First-principles data

Al₃PAs₂ (space group P3m1) by GFN1-xTB (tight binding) → volume per atom 21.5 Å^3/atom